Within r2SCAN+rVV10, a surface Ru atom (bonded to H and 9 Ru; 1.2 Å below the adsorbate-free surface's top heavy atom) beside intact adsorbed SiHMe3 on Ru(0001)-(2×2) with 0.25 ML of O in hcp sites (0.99 nm⁻² coverage) (remark: at best metastable, as a reacted form is lower) is found to have a bond length Ru-H of 1.74 Å, a shortest bond length Ru-Ru of 2.57 Å and a longest bond length Ru-Ru of 2.71 Å.